Calculations on Nb2 O11 Sr6 (P1) with G0W0 with spin-orbit coupling yield a calculated band gap of 5.74 eV.